| Formula | Space group | System | Functional | Remark | Result |
|---|---|---|---|---|---|
| monoclinic Na6Mg2Al2HfSnO12 | C2 | (10-2) slab | DFT (r2SCAN) | - | ionization potential 5.0 eV |
| monoclinic Mg4Zn7O11 | Cc | (201) slab | DFT (r2SCAN) | may be polar | γ_surf 1.5 J/m² |